- bilayer SnS$_{2}$ (antiparallel, AbC AcB stacking), under 4 GPa of vertical compressive stress, atomic planes lettered upward, capitals mark anions: HSE06 on r2SCAN+rVV10 geometries (remark: not checked against measurements) calculated VBM–CBM gap 2.2 eV
- vapor-phase elimination of atomic F from WF$_{5}$(SH) to give WF$_{4}$(SH): B2GP-PLYP-D3(BJ)//ωB97X-D3(BJ) (remark: not checked against measurements) BDE at 0 K 4.22 eV
- (110) facet of IrAl, Al/Ir-terminated, with adsorbed CH$_{3}$CH(CH$_{2}$)CH$_{3}$, slab cell with a surface area of 1.02 nm²: rev-vdW-DF2 work function at an adsorbate density of 3.9 nm⁻² 4.24 eV, average QTAIM (Bader) charge per adsorbate at 3.9 nm⁻² -0.20 e, work function at an adsorbate density of 4.9 nm⁻² 4.15 eV, average QTAIM (Bader) charge per adsorbate at 4.9 nm⁻² -0.23 e, work function at an adsorbate density of 5.9 nm⁻² 4.13 eV, average QTAIM (Bader) charge per adsorbate at 5.9 nm⁻² -0.24 e
- 3C-SiC (F-43m, #216), Er substitutional on C, charge +3, Er relaxed off the site, like an interstitial beside a vacancy, no free-carrier scattering, 1e20 defects/cm³: r2SCAN + T-matrix and Boltzmann transport (remark: this method missed its lab check on dopants that give free carriers; the defect's scattering is probably a little low; may not be converged in the phonon mesh) κ$_{ph}$ at 300 K for a 20 nm phonon-boundary scattering length 25.3 W/(m K), κ$_{ph}$ at 300 K for a 100 nm phonon-boundary scattering length 47.5 W/(m K), κ$_{ph}$ at 300 K for a 1000 nm phonon-boundary scattering length 66.0 W/(m K)
- reaction Si(CH3)3(N(C(CH3)(NCH3))(CH3))* → Si(CH3)2(N(C(CH3)(NCH3))(CH3))* + CH3* on Cu(111): RPBE//rev-vdW-DF2 (remark: not checked against measurements) reaction energy relative to isolated adsorbed species, without coadsorbate interactions 0.82 eV
- the first transition state in the aqueous cleavage of the Si-O bond of Si(OH)2F-OSiH3 (a cluster model of SiO2) by HF, no further explicit waters, etchant at 1 mol/L, associative path; at this point: Si-F forms and H transfer: ωB97M-V/SMD//B3LYP-D4 Wiberg bond order between the central Si and the leaving O 0.77, intrinsic atomic orbital (IAO) charge on the Si center 2.02 e, partial charge on the leaving oxygen from intrinsic atomic orbital analysis -1.01 e, Wiberg bond order (WBO) of the forming silicon–fluorine bond 0.19
- bare W(110) surface, reaction HfCl4 → HfCl3* + Cl* at a full inhibitor layer of trichloro(propyl)silane (bound by Si(nPr)Cl3 → SiC3H7* + 3 Cl*; 1.3 per nm²), less one molecule per cell,, in-plane cell area 1.48 nm²: r2SCAN+rVV10 (remark: not checked against measurements) transition-state energy relative to the separated reactants -2.79 eV, activation barrier from the adsorbed state 0.28 eV, ΔE‡ shift of the TS level by the inhibitor (inhibited − uninhibited, best site on each) 0.23 eV, ΔE$_{r}$ for forming the adsorbed products from the non-interacting reactants -3.09 eV
- tetragonal (P42/nmc) phase of HfO$_{2}$ with cation-site Al on 3.12% of cation sites and anion-site F on 1.56% of anion sites, 0 GPa, Hf$_{31}$AlO$_{63}$F quasirandom supercell, single configuration: r2SCAN+rVV10 (remark: this method missed its lab check; the tetragonal cell is distorted, and is tetragonal only on average; functionals disagree widely; the atoms moved further after the cell was relaxed, which leaves some stress) ε$_{r}$^S (static, mean) 28.2, minimum principal value of the static relative permittivity tensor at fixed strain 17.7, intermediate principal clamped static permittivity ε^S 33.1, highest principal static relative permittivity at constant strain 33.9
- monoclinic hafnium dioxide, silicon–vacancy complex (Si$_{Hf}$–V$_{Hf}$), charge -3, spin 1/2, about C1 symmetry, nucleus: Si with 4 O at 1.58 to 1.72 Å and 1 Hf at 2.84 Å, part of the defect, 3.41 Å from the atom with the most spin: DD-PBE0 on HSE06 geometries net unpaired spin inside the atomic Voronoi polyhedron 0.000 electrons
- amorphous In-Ga-Zn oxide (In:Ga:Zn = 2:1:2), O atom (bonded to 1 In, 1 Ga and 2 Zn; 3.64 Å from the defect) at interstitial H (charge +1; as a hydroxyl; nearest metals Ga at 2.3 Å, Zn at 2.4 Å, Ga at 2.5 Å, Ga at 2.9 Å and In at 3.3 Å): r²SCAN (remark: such values missed their lab check; a learned potential made the glass; includes a lasting rearrangement of the glass) ¹⁷O quadrupolar coupling constant C_Q -1.56 MHz, EFG tensor asymmetry 0.17
- gas-phase ion-pair formation e⁻ + GaMe2(OH2) → GaMe(OH2)⁺ + CH3⁻ + e⁻: B2GP-PLYP-D3(BJ)//ωB97X-D3(BJ) (remark: not checked against measurements) thermochemical onset at 0 K 8.42 eV
- β-silicon nitride (P6$_{3}$/m), nitrogen-site vacancy (V$_{N}$), N site with 3 Si ligands, mean bond length 1.74 Å, net spin moment 0 μB when the charge is -1 and 1 μB when it is -2, metastable geometry at charge -2: DD-r2SCAN charge-state transition level (2-/1-) referenced to the VBM 5.61 eV, charge-state transition level (2-/1-) under the CBM 1.34 eV
- Si (Fd-3m), Au on Si's site at the Frank partial of interstitial type, Burgers vector 1/3⟨111⟩, line along ⟨110⟩, fault plane (111), core structure: 5/7 ring, with every atom fourfold, one defect per 15.4 Å of line: r²SCAN d$_{NN}$(Au), bulk, q = 0 2.42 Å, Löwdin partial charge of Au in the bulk for the 0 charge state 0.69 e, Hirshfeld magnetic moment of Au in the bulk in charge state 0 0.56 μ_B, V$_{rel}$ in bulk (charge state 0) 3.2 Å3
- Zn(C$_{2}$H$_{4}$NO$_{2}$)(H$_{2}$O)$_{4}$⁺ (aq), octahedral, singlet, ligand bound by 1 amine N and 1 carboxyl O; ligand, in any protonation state: glycinate: B3LYP-D4/C-PCM with no outer waters highest harmonic vibrational frequency 3832 1/cm
- gaseous RuEt, name: ethylruthenium: ωB97M-V//ωB97X-D3(BJ) (remark: not checked against measurements; spin-contaminated) anion VDE 0.67 eV
- tetragonal (P42/nmc) phase of HfO$_{2}$ doped with Nd on 18.8% of cation sites, with 4.69% of the O sites vacant for charge compensation, 0 GPa, Hf$_{26}$Nd$_{6}$O$_{61}$ quasirandom supercell, single configuration: GGA-PBEsol (remark: the same calculation in r2SCAN+rVV10 missed its lab check; the polar phase is strongly distorted; the tetragonal cell is distorted, and is tetragonal only on average; nearer to cubic than to tetragonal) relative energy with respect to the ferroelectric Pca2_1 phase -72.0 meV per formula unit